ErReAg4 (F-43m) | PET-OMat-S (machine-learned potential) | formation energy 0.4 eV/atom